DFT results

| formula | space group | case | functional | remark | result |
|---|---|---|---|---|---|
| α-SnCN2H5I3 | Amm2 | under uniaxial strain of -1.5% in the [010] direction | DFT-LDA | - | strain energy per atom 0.235 meV atom⁻¹; uniaxial stress (+ tensile, − compressive) -0.201 GPa |
| SnSi2Ge3 | P3m1 | +1.6% uniaxial strain along [1-100] | GFN1-xTB (tight binding) | - | strain energy per atom 1.652 meV atom⁻¹; uniaxial stress (+ tensile, − compressive) 1.321 GPa |
| CuAu-ordered GaP0.5As0.5 | P-4m2 | biaxial ε∥ = -2%, (001) plane | SevenNet-0 (machine-learned potential) | - | strain energy per atom 5.187 meV atom⁻¹; mean in-plane normal stress in the tension-positive convention -1.883 GPa |
| Li4Ag3NaS4 | P-43m | biaxial ε∥ = +2%, (001) plane | DFT (PBE) | - | strain energy per atom 3.255 meV atom⁻¹; mean in-plane normal stress in the tension-positive convention 1.486 GPa |
| hexagonal-diamond germanium | - | biaxial ε∥ = +1.2%, (0001) plane | PET-MAD-S 1.6 (machine-learned potential) | - | strain energy per atom 2.897 meV atom⁻¹; mean in-plane normal stress in the tension-positive convention 1.639 GPa |
| MoW2N3 | P3m1 | biaxial ε∥ = +2%, (0001) plane | AM05 | doubtful | strain energy per atom 11.87 meV atom⁻¹ |
| WZr4C5 | R-3m | under uniaxial strain of +3% in the [0001] direction | MACE-MPA-0 (machine-learned potential) | - | strain energy per atom 14.93 meV atom⁻¹; uniaxial stress (+ tensile, − compressive) 12.24 GPa |
| InAg4Y | F-43m | biaxial ε∥ = -1.5%, (001) plane | PET-MAD-S 1.6 (machine-learned potential) | - | strain energy per atom 3.243 meV atom⁻¹; mean in-plane normal stress in the tension-positive convention -1.759 GPa |
| Mn3NiLi2O8 | R-3m | biaxial ε∥ = +1%, (0001) plane | SevenNet-l3i5+D3(BJ) (machine-learned potential) | not the ground state | strain energy per atom 1.464 meV atom⁻¹; mean in-plane normal stress in the tension-positive convention 2.294 GPa |
| CdLi2SiSe4 | I-4 | biaxial ε∥ = +2.4%, (001) plane | PET-OMat-S (machine-learned potential) | - | strain energy per atom 3.196 meV atom⁻¹; mean in-plane normal stress in the tension-positive convention 0.817 GPa |
| AgInAu4 | R3 | (0001)-plane biaxial strain: +2%, cell clamped out of plane | DFT (PBEsol) | doubtful | strain energy per atom 12.95 meV atom⁻¹ |
| ordered GaTe0.5Se0.5 | P3m1 | under uniaxial strain of -1.6% in the [11-20] direction | MACE-MPA-0+D3(BJ) (machine-learned potential) | - | strain energy per atom 1.368 meV atom⁻¹; uniaxial stress (+ tensile, − compressive) -1.023 GPa |
| GaMo4Te8 | F-43m | biaxial ε∥ = -1%, (001) plane | PET-OMat-S (machine-learned potential) | - | strain energy per atom 2.058 meV atom⁻¹; mean in-plane normal stress in the tension-positive convention -1.347 GPa |
| Bi3SbTe6 | Pm | under uniaxial strain of -1.2% in the [100] direction | r2SCAN+D3(BJ) | - | strain energy per atom 0.820 meV atom⁻¹; uniaxial stress (+ tensile, − compressive) -0.616 GPa |
| SnTiSr2O6 | Fm-3m | under uniaxial strain of +2% in the [110] direction | rigid-ion Morse (force field) | - | strain energy per atom 3.695 meV atom⁻¹; uniaxial stress (+ tensile, − compressive) 4.608 GPa |
| ordered Sn0.5Ge0.5Se | - | two-dimensional crystal, biaxially strained in plane by +2% | PET-OMAD-S (machine-learned potential) | - | strain energy per atom 5.962 meV atom⁻¹; average in-plane stress (tensile positive) 1.038 N/m |
| ordered AlAs0.5Sb0.5 | R3m | under uniaxial strain of -1% in the [11-20] direction | PET-MAD-S 1.6 (machine-learned potential) | - | strain energy per atom 0.720 meV atom⁻¹; uniaxial stress (+ tensile, − compressive) -0.855 GPa |
| Zn2Cu3 | R-3m | biaxial ε∥ = +3%, (0001) plane | DFT (PBE) | - | strain energy per atom 10.87 meV atom⁻¹; mean in-plane normal stress in the tension-positive convention 4.350 GPa |
| MnNaH3 | Pm-3m | biaxial ε∥ = -0.75%, (111) plane | DFT (PBE) | not the ground state; doubtful: it includes the strain energy of another functional's geometry | strain energy per atom 1.968 meV atom⁻¹ |
| AgSrSF | P4/nmm | under uniaxial strain of -3.6% in the [001] direction | DFT (PBEsol) | - | strain energy per atom 4.165 meV atom⁻¹; uniaxial stress (+ tensile, − compressive) -1.861 GPa |
| ordered Si0.5Sn0.5 | Cm | (001)-plane biaxial strain: +2%, cell clamped out of plane | DFT (PBE) | - | strain energy per atom 8.451 meV atom⁻¹; mean in-plane normal stress in the tension-positive convention 2.310 GPa |
| PtPd2Ni3Si3 | Pm | +1% biaxial strain in the (001) plane | MACE-MPA-0 (machine-learned potential) | - | strain energy per atom 1.278 meV atom⁻¹; mean in-plane normal stress in the tension-positive convention 1.530 GPa |
| CuGa2Al3O8 | Cm | +3.38% shear strain between [001] and [010] | SevenNet-l3i5 (machine-learned potential) | - | strain energy per atom 1.949 meV atom⁻¹; shear stress 2.030 GPa |
| ordered Ga0.25Al0.75N | P-4m2 | (110)-plane biaxial strain: -3.6%, cell clamped out of plane | DFT (PBEsol) | - | strain energy per atom 41.39 meV atom⁻¹; mean in-plane normal stress in the tension-positive convention -18.35 GPa |